Computed values

Within DFT-r2SCAN, La2 O13 Te2 W2 in P-1, no. 2 is found to have an electron occupation of the 5d subshell per lanthanum atom of 1.0, an occupied La 5d band center relative to the valence band maximum of -3.01 eV, an electron occupation of the 4f subshell per lanthanum atom of 0.2, an occupied La 4f band center relative to the valence band maximum of -1.97 eV, an electron occupation of the 5d subshell per tungsten atom of 3.1 and an occupied W 5d band center relative to the valence band maximum of -4.06 eV.
Within DFT-r2SCAN, C1 Mg1 Mn1 Sc2 in P4/mmm, no. 123 is found to have an elastic shear modulus of 75.4 GPa, a Young modulus of 177 GPa, a Poisson's ratio of 0.17, a density of 3.54 g cm⁻³, a bulk modulus of 90.5 GPa and a universal anisotropy of 0.17.
Within DFT-r2SCAN, Al1 Ir1 Ru1 Y2 in Imm2, no. 44 is found to have a mean Bader basin volume V_Bader of Y of 15.4 Å^3, a mean Bader basin volume V_Bader of Ru of 28.3 Å^3, a mean Bader basin volume V_Bader of Ir of 30.8 Å^3 and a mean Bader basin volume V_Bader of Al of 10.3 Å^3.
Within r²SCAN shifted to the HSE06 gap, CaAs2O6 in C2/c is found to have a direct optical absorption onset E_onset at 1 μm⁻¹ of 5.09 eV, a calculated absorption onset relative to the band gap of 0.20 eV, a direct optical absorption onset E_onset at 10 μm⁻¹ of 6.33 eV, an α_dir(589 nm) of 0.00 per μm and a theoretical maximum power conversion efficiency of a 0.5 μm thick solar cell from direct absorption of 0.0 %.